Simulation summary

compound, space group, case, functional, remark, result
Nb₂W₅, R3̄m, "(0001) surface plane, 19.3 Å film", SevenNet-0 (machine-learned potential), -, surface energy γ 4.31 J/m2
Fe₆GeIn, P4/mmm, -, SevenNet-l3i5 (machine-learned potential), -, mean atomic volume 13.1 Å^3/atom
AgCuIn₂S₄, I4̄2m, -, GGA-PBEsol, -, E_form -0.47 eV per atom
CoNi₅Pd₂, R3m, -, DFT-LDA, -, N(E) within ~0.4 eV of EF 1.499 states/eV per atom; spin polarisation in the vicinity of the Fermi level -56.95 %; maximum spin magnetic moment on a single atom 1.721 Bohr magnetons
Co₈Cu, I4/mmm, "(001) surface plane, 3.5 Å film", PBEsol+DMFT, -, calculated bandgap 0.00 eV
Al₅As₄N, Cm, "(010) surface plane, 7.7 Å film", GGA-PBEsol, -, ionization energy 5.37 eV
MgSc5Ni4, P4/mmm, "(110) surface, 8.9 Å film", r²SCAN, -, surface energy γ 1.32 J/m2
AgAlS₂, Pna2₁, -, r²SCAN, -, cell parameter a 6.597 Å; b 8.006 Å; unit-cell parameter c 6.456 Å
AgF₅MgZn, Cmc2₁, -, PET-MAD-S 1.6 (machine-learned potential), -, modulus of rigidity (Hill average) 24.88 GPa; E_VRH 67.05 GPa; maximum zone-centre vibrational frequency of the computational cell 515.2 cm⁻¹; mixing energy relative to Mg₂AgF₅ and Zn₂AgF₅ in the Cmcm structure 2.164 meV/atom; VRH Poisson's ratio 0.347; longitudinal sound speed in the polycrystalline material 4.695 km s⁻¹
Ni₃Sn₂, R3̄m, -, SevenNet-l3i5 (machine-learned potential), -, incompressibility 117 GPa
KSbZn, P6̄m2, "(112̄0) surface plane, 6.7 Å film", HSE, -, calculated bandgap 1.28 eV
Pd₇Pt₂, P6̄2m, "neutral Pd on the Pt site, 27-atom cell, Pd-rich", r2SCAN+SOC, doubtful: it includes the strain energy of another functional's geometry, defect formation enthalpy ΔHf 0.25 eV
CdAl2Te4, P-42m, "Ge substituting for Al, 1 in 8", HSE, -, calculated highest occupied to lowest unoccupied eigenvalue gap 0.294 eV; maximum spin magnetic moment on a single atom 0.108 Bohr magnetons
Al₂Br₈Ti, C2/c, -, HISS, doubtful, calculated widest DOS gap near the Fermi level EF 4.066 eV
L12 Fe₃Pt, Pm3̄m, "(311) surface plane, 5.5 Å film", HSE, doubtful: it includes the strain energy of another functional's geometry, surface energy γ 1.84 J/m2
Ge₃Ta₂Zr₃, P6₃/mcm, "neutral Ta vacancy, 32-atom cell, from the pure elements", AM05, doubtful: it includes the strain energy of another functional's geometry, defect formation enthalpy ΔHf 2.20 eV